1. ZnMg3Si4N8 (R-3m): GGA-PBE energy of mixing from ZnSiN2 and MgSiN2 in the R-3m structure -4.260 meV/atom
2. ZnMgSi2N4 (P2/m): SevenNet-l3i5 (machine-learned potential) energy of mixing from ZnSiN2 and MgSiN2 in the R-3m structure -13.38 meV/atom